Calculated properties

SevenNet-l3i5 (machine-learned potential) gives Au3 Bi2 Cs1 K2 [R-3m] a shear modulus (Hill average) of 4.35 GPa, a Young's modulus (Hill average) of 11.62 GPa, an elastic constant C11 of 15.31 GPa, an elastic constant C12 of 8.26 GPa, an elastic constant C13 of 10.20 GPa and an elastic constant C33 of 18.19 GPa.